Simulation summary

formula & space group & system & method & remark & result & lab value \\
\hline
Ge₃Si & C2/m, monoclinic & uniaxially strained by +0.5% along [100] & HSE06@PBE & - & calculated band gap 0.94 eV & - \\
dicalcium diarsenate & P1̄, triclinic & - & PBEsol & - & calculated smallest direct gap 3.455 eV & - \\
SiO2 & Fd-3m & - & rSCAN & - & calculated band gap 5.99 eV & SiO2 (quartz, P3121): band gap 9.0 eV (approximate) \\
PbSrSbBr & R3m, rhombohedral & - & SCAN & doubtful: it includes the strain energy of another functional's geometry & formation energy -1.22 eV per atom & - \\